Relaxed structures from a DFT study of Sc on Si's site at the Si core of the 30° Shockley partial in SiC (F-43m)

They can include metastable forms and reference structures, such as a clean host or a free molecule. Learned potentials proposed many of the starting structures, and made any amorphous part.

The defect in the dipole's cell (C288ScSi287, net moment 1 μB), relaxed in r2SCAN:
576
Lattice="16.4965 -15.1155 0.7512 15.6266 15.1155 -0.6638 0 0 12.3218" pbc="T T T"
C 9.612 7.219 -0.263
Si 20.336 5.355 -0.167
C 20.32 7.232 -0.173
Si 11.405 7.85 -0.183
Si 22.09 7.863 -0.231
C 11.429 9.747 -0.16
C 16.851 2.197 -0.055
Si 13.272 2.823 -0.09
Si 18.613 2.833 -0.081
C 13.224 4.708 -0.139
C 18.57 4.717 -0.125
Si 15.003 5.337 -0.12
C 14.988 7.223 -0.13
Si 16.766 7.851 -0.128
C 16.773 9.737 -0.103
Si 13.222 10.37 -0.104
Si 18.549 10.364 -0.124
C 18.571 12.249 -0.072
Si 11.667 0.298 0.041
Si 16.933 0.31 0.031
C 13.276 12.263 -0.036
Si 15.071 12.897 -0.02
C 9.974 -0.364 0.115
C 18.818 -2.832 0.183
Si 9.987 -2.252 0.228
Si 20.592 -2.203 0.166
C 22.53 -5.331 0.32
Si 8.252 -4.814 0.364
Si 24.359 -4.719 0.445
C 8.272 -2.994 0.359
C 6.463 -5.39 0.451
Si 4.707 -2.233 0.546
C 24.491 -2.885 0.57
Si 26.197 -2.218 0.708
C 4.735 -0.337 0.657
Si 3.048 0.32 0.742
C 31.679 -0.321 0.838
Si 29.924 0.317 0.89
C 3.237 2.21 0.912
C 26.313 -0.298 0.95
Si 5.059 2.82 0.974
Si 26.523 2.896 1.129
C 5.098 4.711 1.06
C 24.752 2.341 1.242
C 26.543 4.766 1.163
Si 6.905 5.316 1.192
C 7.368 -0.502 1.258
C 8.785 2.143 1.319
C 10.527 4.695 1.333
Si 22.99 5.393 1.284
C 22.982 7.259 1.292
Si 8.72 7.845 1.265
Si 10.566 2.806 1.386
Si 21.26 2.861 1.404
C 15.903 4.711 1.428
C 21.23 4.741 1.367
Si 12.314 5.331 1.385
Si 17.675 5.341 1.416
C 12.307 7.222 1.37
C 17.657 7.225 1.407
Si 14.093 7.85 1.408
Si 19.43 7.855 1.378
C 14.11 9.741 1.435
C 19.43 9.734 1.398
Si 15.894 10.37 1.448
C 23.104 -0.338 1.456
Si 19.593 0.32 1.549
C 14.18 2.194 1.474
C 19.511 2.209 1.465
Si 15.95 2.825 1.474
C 15.938 12.261 1.508
Si 17.723 12.896 1.495
C 12.524 -0.327 1.62
C 17.839 -0.317 1.586
Si 9 0.268 1.571
Si 14.279 0.309 1.584
Si 24.732 0.516 1.571
C 14.399 -12.903 1.686
Si 16.185 -12.272 1.668
C 16.23 -10.382 1.728
Si 18.018 -9.754 1.741
Si 16.215 -4.72 1.739
C 16.159 -2.834 1.694
Si 12.607 -2.211 1.706
Si 17.925 -2.205 1.691
Si 12.69 -9.736 1.776
C 12.688 -7.857 1.795
C 18.031 -7.864 1.764
Si 14.463 -7.231 1.764
Si 19.822 -7.238 1.8
C 14.441 -5.348 1.753
C 19.812 -5.347 1.781
Si 10.886 -4.734 1.815
Si 21.605 -4.715 1.828
C 10.852 -2.853 1.78
C 21.572 -2.826 1.758
Si 7.358 -2.303 1.839
Si 23.384 -2.205 1.843
C 23.419 -7.893 1.925
Si 9.134 -7.245 1.894
C 9.123 -5.378 1.907
C 25.245 -5.386 2.011
Si 5.575 -4.761 2.007
C 5.59 -2.891 2.036
Si 27.04 -4.743 2.133
Si 5.797 0.274 2.113
C 27.12 -2.845 2.228
Si 28.908 -2.224 2.279
C 2.189 -0.325 2.274
Si 0.442 0.316 2.323
C 29.036 -0.323 2.414
Si 27.304 0.321 2.496
C 5.989 2.152 2.505
C 27.379 2.225 2.637
Si 25.66 5.387 2.726
Si 7.817 2.742 2.782
Si 23.889 2.945 2.814
C 7.815 4.659 2.77
C 23.876 4.797 2.809
C 9.618 7.206 2.827
Si 22.092 7.871 2.849
C 22.165 2.218 2.931
C 13.22 4.704 2.942
Si 9.611 5.308 2.851
Si 20.337 5.357 2.912
C 20.321 7.236 2.907
Si 11.409 7.843 2.903
C 11.434 9.739 2.929
Si 22.229 0.319 3.024
C 11.483 2.18 2.969
C 16.854 2.199 3.025
Si 13.265 2.817 2.992
Si 18.615 2.834 2.998
C 18.572 4.718 2.955
Si 15.001 5.335 2.96
C 14.988 7.223 2.95
Si 16.768 7.853 2.952
C 16.779 9.742 2.976
Si 13.225 10.367 2.982
Si 18.559 10.37 2.956
C 18.603 12.261 3.006
C 15.19 -0.32 3.13
C 20.49 -0.313 3.113
Si 11.584 0.3 3.134
Si 16.944 0.313 3.111
C 13.281 12.26 3.057
Si 15.07 12.896 3.068
C 17.059 -12.904 3.197
Si 13.531 -12.264 3.247
Si 18.857 -12.274 3.211
C 13.505 -2.841 3.247
C 18.855 -2.832 3.248
Si 15.265 -2.206 3.219
C 9.789 -0.344 3.216
C 13.567 -10.375 3.299
C 18.905 -10.383 3.283
Si 20.703 -9.762 3.339
Si 15.348 -9.748 3.278
C 15.354 -7.86 3.3
Si 11.801 -7.234 3.347
Si 17.137 -7.233 3.301
C 11.783 -5.358 3.34
C 17.12 -5.346 3.287
Si 13.55 -4.723 3.293
Si 18.904 -4.719 3.304
Si 9.942 -2.219 3.313
Si 20.636 -2.2 3.258
C 10.03 -7.866 3.406
C 20.723 -7.866 3.357
Si 22.521 -7.242 3.435
C 22.527 -5.333 3.404
C 6.455 -5.372 3.532
Si 8.216 -4.734 3.451
Si 24.331 -4.697 3.489
C 8.178 -2.817 3.451
C 24.346 -2.762 3.471
Si 4.769 -2.241 3.622
Si 26.195 -2.199 3.746
C 4.947 -0.349 3.713
Si 3.147 0.305 3.805
C 31.661 -0.323 3.928
C 26.422 -0.319 4.038
Si 29.915 0.318 3.982
Si 24.774 0.521 3.955
C 3.261 2.199 3.986
Si 5.074 2.811 4.047
C 5.105 4.708 4.132
Si 26.54 2.904 4.212
C 26.55 4.771 4.245
C 24.783 2.339 4.333
Si 6.908 5.316 4.269
Si 8.715 7.862 4.333
C 8.751 2.123 4.418
C 10.522 4.681 4.419
C 21.233 4.731 4.439
Si 22.99 5.392 4.366
C 22.981 7.257 4.372
C 19.513 2.206 4.542
Si 10.553 2.789 4.475
Si 21.265 2.847 4.474
C 15.902 4.711 4.507
Si 12.312 5.323 4.467
Si 17.674 5.342 4.494
C 12.308 7.215 4.453
C 17.656 7.225 4.487
Si 14.095 7.846 4.489
Si 19.428 7.855 4.457
C 14.114 9.737 4.516
C 19.427 9.733 4.482
Si 15.898 10.368 4.528
C 23.2 -0.276 4.601
Si 14.281 0.309 4.645
Si 19.596 0.32 4.638
C 14.18 2.194 4.551
Si 15.949 2.826 4.552
C 15.946 12.259 4.585
Si 17.729 12.897 4.568
Si 16.183 -12.268 4.749
C 12.53 -0.329 4.667
C 17.842 -0.317 4.669
C 14.397 -12.901 4.768
C 16.229 -10.379 4.809
Si 18.018 -9.749 4.822
C 18.032 -7.86 4.845
Si 14.466 -7.229 4.846
C 14.445 -5.346 4.835
Si 16.22 -4.718 4.82
C 10.852 -2.858 4.834
C 16.171 -2.833 4.771
C 21.575 -2.81 4.846
Si 12.604 -2.213 4.773
Si 17.943 -2.204 4.766
Si 8.928 0.261 4.823
Si 12.695 -9.732 4.857
C 12.691 -7.853 4.877
Si 19.823 -7.234 4.883
C 19.816 -5.341 4.863
Si 10.886 -4.737 4.881
Si 21.608 -4.706 4.914
Si 23.369 -2.152 4.904
C 23.419 -7.889 5.004
Si 9.134 -7.248 4.954
C 9.123 -5.383 4.952
C 25.228 -5.34 5.066
Si 5.572 -4.766 5.099
C 5.577 -2.9 5.149
Si 7.336 -2.296 5.101
Si 27.032 -4.737 5.208
C 27.073 -2.841 5.293
C 2.204 -0.322 5.321
Si 28.89 -2.216 5.355
Si 0.453 0.317 5.382
Si 5.721 0.292 5.367
C 29.014 -0.317 5.513
Si 27.269 0.338 5.582
C 5.956 2.177 5.603
C 7.339 -0.49 5.682
C 27.383 2.231 5.722
Si 25.658 5.393 5.804
Si 7.798 2.758 5.873
Si 23.892 2.915 5.878
C 7.809 4.669 5.852
C 23.882 4.781 5.886
Si 9.608 5.314 5.928
C 9.614 7.217 5.897
Si 22.089 7.864 5.928
C 11.5 2.181 6.048
C 22.161 2.236 6.011
C 13.224 4.707 6.023
C 18.569 4.717 6.032
Si 15.003 5.336 6.041
Si 20.334 5.357 5.985
C 14.989 7.222 6.032
C 20.319 7.233 5.983
Si 11.408 7.847 5.979
Si 16.767 7.851 6.033
C 11.432 9.742 6.001
Si 18.55 10.365 6.038
Si 22.261 0.357 6.102
C 16.85 2.198 6.103
Si 13.272 2.822 6.072
Si 18.611 2.833 6.075
C 16.775 9.737 6.059
Si 13.226 10.367 6.058
C 18.573 12.249 6.09
C 13.282 12.26 6.125
Si 15.076 12.896 6.143
C 15.172 -0.319 6.209
C 20.515 -0.302 6.19
Si 11.667 0.298 6.203
Si 16.933 0.312 6.189
C 17.064 -12.903 6.272
Si 13.534 -12.263 6.33
Si 18.862 -12.274 6.286
C 13.495 -2.836 6.324
C 18.857 -2.827 6.327
Si 15.259 -2.205 6.294
Si 20.638 -2.192 6.346
C 9.973 -0.364 6.276
C 13.569 -10.375 6.381
C 18.907 -10.384 6.357
Si 20.705 -9.766 6.416
Si 15.349 -9.747 6.36
C 15.356 -7.86 6.381
C 20.723 -7.868 6.436
Si 11.798 -7.229 6.427
Si 17.138 -7.232 6.382
C 11.774 -5.35 6.42
C 17.122 -5.345 6.368
Si 13.545 -4.719 6.373
Si 18.905 -4.715 6.386
Si 9.986 -2.252 6.389
C 10.022 -7.851 6.486
Si 22.519 -7.242 6.516
C 22.522 -5.333 6.485
Si 8.251 -4.814 6.525
C 8.272 -2.994 6.52
C 24.318 -2.756 6.508
C 6.462 -5.39 6.611
Si 24.319 -4.687 6.566
Si 4.708 -2.232 6.708
Si 26.153 -2.196 6.819
C 4.736 -0.336 6.819
Si 3.049 0.32 6.904
C 31.684 -0.321 7.004
C 26.313 -0.291 7.089
Si 29.931 0.318 7.054
C 3.237 2.211 7.073
Si 5.059 2.821 7.135
C 5.099 4.712 7.22
Si 26.539 2.905 7.286
C 26.546 4.77 7.323
C 7.368 -0.502 7.419
C 24.764 2.345 7.412
Si 6.905 5.318 7.354
Si 22.989 5.397 7.44
Si 8.713 7.863 7.409
C 8.786 2.143 7.48
Si 10.566 2.806 7.548
Si 21.253 2.874 7.545
C 10.527 4.696 7.495
C 21.228 4.749 7.513
Si 12.315 5.331 7.547
C 12.308 7.221 7.532
C 22.982 7.261 7.452
Si 19.431 7.855 7.537
Si 24.751 0.531 7.603
C 14.18 2.194 7.635
C 19.508 2.212 7.617
Si 15.949 2.825 7.633
C 15.903 4.71 7.588
Si 17.675 5.341 7.575
C 17.658 7.225 7.568
Si 14.094 7.849 7.57
C 14.111 9.74 7.597
C 19.431 9.734 7.559
Si 15.895 10.369 7.609
C 17.838 -0.315 7.739
C 23.125 -0.287 7.688
Si 9.001 0.269 7.732
Si 14.278 0.308 7.743
Si 19.592 0.324 7.71
C 15.939 12.26 7.67
Si 17.724 12.895 7.657
C 14.404 -12.901 7.848
Si 16.189 -12.27 7.829
C 16.158 -2.834 7.842
Si 17.926 -2.204 7.838
C 12.523 -0.327 7.78
C 16.232 -10.381 7.889
Si 18.02 -9.753 7.903
Si 12.694 -9.732 7.935
C 18.032 -7.863 7.926
Si 14.465 -7.23 7.924
C 14.442 -5.347 7.911
C 19.811 -5.343 7.945
Si 16.216 -4.718 7.898
C 10.852 -2.853 7.94
C 21.561 -2.813 7.929
Si 12.607 -2.21 7.866
C 12.689 -7.854 7.955
Si 19.822 -7.235 7.964
Si 10.886 -4.733 7.975
Si 21.601 -4.706 7.998
Si 7.359 -2.303 8.001
Si 23.358 -2.174 7.991
C 23.417 -7.889 8.085
Si 9.135 -7.243 8.053
C 9.123 -5.377 8.067
C 25.228 -5.351 8.135
Si 5.576 -4.761 8.167
C 5.59 -2.891 8.197
Si 27.03 -4.733 8.279
C 27.092 -2.833 8.347
Si 5.798 0.275 8.275
Si 28.894 -2.222 8.422
C 2.19 -0.325 8.437
Si 0.444 0.316 8.486
C 29.019 -0.321 8.572
Si 27.293 0.337 8.653
C 5.989 2.153 8.666
C 27.383 2.233 8.797
Si 7.817 2.744 8.943
C 7.814 4.661 8.93
Si 25.663 5.394 8.886
Si 23.87 2.961 8.97
C 23.878 4.807 8.966
Si 9.609 5.316 9.007
C 9.612 7.221 8.977
Si 22.092 7.872 9.009
C 11.483 2.181 9.13
C 22.137 2.275 9.071
C 13.221 4.705 9.103
C 18.572 4.719 9.114
Si 15.002 5.335 9.122
Si 20.337 5.36 9.068
C 14.989 7.223 9.112
C 20.322 7.237 9.066
Si 11.405 7.851 9.058
Si 16.769 7.852 9.113
C 11.426 9.748 9.08
C 16.78 9.741 9.138
Si 13.219 10.37 9.138
Si 18.559 10.369 9.117
Si 22.194 0.397 9.191
C 16.853 2.199 9.184
Si 13.266 2.817 9.154
Si 18.614 2.835 9.156
C 13.269 12.263 9.207
C 18.603 12.26 9.168
Si 15.062 12.896 9.224
C 15.188 -0.321 9.288
C 20.476 -0.301 9.268
Si 11.584 0.3 9.295
Si 16.941 0.312 9.268
C 17.06 -12.904 9.36
Si 13.537 -12.261 9.407
Si 18.857 -12.274 9.372
C 18.905 -10.385 9.444
Si 15.348 -9.748 9.439
C 17.112 -5.349 9.447
C 13.506 -2.841 9.405
C 18.817 -2.829 9.389
Si 15.266 -2.207 9.375
Si 20.597 -2.203 9.425
C 9.79 -0.344 9.377
C 13.567 -10.373 9.46
Si 20.703 -9.763 9.5
C 15.352 -7.861 9.461
C 20.72 -7.869 9.518
Si 11.802 -7.232 9.507
Si 17.134 -7.235 9.463
C 11.783 -5.356 9.5
Si 13.55 -4.722 9.453
Si 18.893 -4.718 9.466
C 24.396 -2.789 9.491
Si 9.943 -2.219 9.474
C 10.031 -7.861 9.566
Si 22.517 -7.237 9.597
C 22.519 -5.332 9.564
Si 8.217 -4.733 9.612
Si 24.323 -4.674 9.635
C 8.179 -2.817 9.612
C 6.455 -5.371 9.693
Si 4.769 -2.241 9.783
Si 26.163 -2.211 9.879
C 4.948 -0.349 9.875
Si 3.147 0.304 9.966
C 31.652 -0.322 10.087
Si 29.905 0.319 10.141
C 3.261 2.198 10.147
C 26.355 -0.304 10.167
Si 24.731 0.567 10.229
Si 5.074 2.81 10.208
C 5.105 4.707 10.293
Si 26.548 2.92 10.37
C 26.553 4.781 10.405
Si 6.908 5.318 10.43
C 24.788 2.37 10.482
Si 22.988 5.398 10.529
C 22.982 7.261 10.532
Si 8.713 7.869 10.49
C 8.751 2.125 10.579
Si 10.553 2.793 10.635
Si 21.254 2.867 10.638
C 10.52 4.687 10.576
C 21.229 4.745 10.603
Si 12.311 5.327 10.627
C 12.305 7.22 10.611
C 17.657 7.224 10.649
Si 14.092 7.849 10.649
Si 19.43 7.853 10.62
C 19.428 9.731 10.643
C 23.129 -0.07 10.701
C 14.182 2.193 10.712
C 19.506 2.212 10.702
Si 15.951 2.825 10.713
C 15.904 4.71 10.668
Si 17.676 5.341 10.656
C 14.109 9.74 10.674
Si 15.895 10.369 10.687
C 15.94 12.26 10.743
Si 17.725 12.896 10.728
C 12.531 -0.329 10.828
C 17.831 -0.317 10.827
Si 14.282 0.308 10.806
Si 19.582 0.323 10.794
C 14.393 -12.902 10.93
Si 16.181 -12.271 10.911
C 16.16 -2.835 10.931
Si 12.607 -2.213 10.934
Si 17.928 -2.206 10.924
C 16.226 -10.383 10.97
Si 18.013 -9.755 10.983
Si 12.697 -9.727 11.018
C 12.691 -7.851 11.038
C 18.023 -7.871 11.006
Si 14.465 -7.229 11.007
Si 19.811 -7.246 11.044
C 19.791 -5.37 11.025
C 14.442 -5.347 10.996
Si 10.887 -4.736 11.042
Si 16.215 -4.72 10.981
C 10.854 -2.858 10.996
C 21.377 -2.868 10.978
Si 8.928 0.261 10.984
Si 9.135 -7.246 11.115
C 9.124 -5.381 11.113
Si 21.572 -4.707 11.066
C 23.419 -7.889 11.162
C 25.229 -5.34 11.222
Sc 23.362 -2.122 11.205
Si 5.572 -4.766 11.26
C 5.577 -2.9 11.31
Si 7.336 -2.296 11.262
Si 27.027 -4.728 11.364
C 27.073 -2.828 11.443
Si 28.879 -2.216 11.509
C 2.201 -0.323 11.48
Si 0.449 0.316 11.54
Si 5.721 0.291 11.528
C 28.99 -0.315 11.664
C 7.34 -0.49 11.842
Si 27.238 0.34 11.759
C 5.956 2.177 11.764
C 27.372 2.232 11.882
Si 7.798 2.758 12.033
C 7.809 4.669 12.012
C 23.879 4.786 12.046
Si 25.656 5.394 11.969
Si 23.881 2.921 12.053
Si 9.607 5.317 12.088
C 11.5 2.182 12.208
C 22.142 2.26 12.185
C 20.488 -0.3 12.341
Si 22.225 0.38 12.252
C 17.062 -12.905 12.433
Si 18.861 -12.276 12.447
C 15.172 -0.32 12.372
Si 13.528 -12.265 12.491
C 13.565 -10.376 12.542
C 18.906 -10.386 12.518
Si 15.346 -9.749 12.521
C 15.352 -7.863 12.542
Si 17.133 -7.237 12.543
C 17.113 -5.35 12.53
Si 13.545 -4.72 12.535
Si 18.894 -4.722 12.545
C 13.496 -2.837 12.487
Si 15.26 -2.206 12.459
Si 20.705 -9.768 12.577
C 10.022 -7.85 12.648
C 20.723 -7.872 12.597
Si 11.797 -7.229 12.589
C 11.774 -5.35 12.582
Si 22.52 -7.239 12.674
